DFT results

HSE06 predicts that orthorhombic copper beryllium sulfide Cu2BeS2 [Ibam, No. 72] has a theoretical electronic band gap of 1.54 eV.

r²SCANh predicts that orthorhombic potassium manganese oxide KMnO2 [Pmmn, No. 59] has a theoretical electronic band gap of 3.46 eV.

HSE06 predicts that Hg3SCl2 [P-1] has a theoretical electronic band gap of 2.88 eV.

HSE06 predicts that RbBiO2 [R-3m] has a theoretical electronic band gap of 1.68 eV.

r²SCAN+rVV10 predicts that rhombohedral strontium hafnium phosphide SrHfP2 [R-3m, No. 166] has a theoretical electronic band gap of 0.00 eV.

HSE06 gives tetragonal cesium bismuth fluoride Cs2BiF5 [I4mm, No. 107] a theoretical electronic band gap of 6.32 eV.

HSE06 gives copper monobromide-IV a theoretical electronic band gap of 2.54 eV. In experiments on CuBr (γ, cubic, F-43m), the band gap is 3.08 eV (direct, at low temperature).

r²SCAN gives rhombohedral lanthanum rhenium nitride LaReN3 [R-3c, No. 167] a theoretical electronic band gap of 0.00 eV.

HSE06 predicts that Cs3Zn4Sb5O18 [P321] has a theoretical electronic band gap of 3.72 eV.

HSE06 predicts that rhombohedral rubidium silver indium bromide Rb2AgInBr6 [R-3, No. 148] has a theoretical electronic band gap of 2.32 eV.

HSE06 predicts that trigonal GeMo2N8Si3 [P3m1, No. 156] has a theoretical electronic band gap of 1.78 eV.

HSE06 predicts that ZnBe5N4 [P-3m1] has a theoretical electronic band gap of 1.90 eV.

r²SCAN predicts that trigonal cesium hydride Cs2H17 [P3, No. 143] has a theoretical electronic band gap of 3.16 eV.

DD-r²SCANH with spin-orbit coupling gives CsAu(SeO4)2 [C2/m] a theoretical electronic band gap of 4.84 eV.

HSE06 gives monoclinic Al4P2Se3 [Cc, No. 9] a theoretical electronic band gap of 2.47 eV.

PBE0 predicts that KCO2F [P21/m] has a theoretical electronic band gap of 7.77 eV.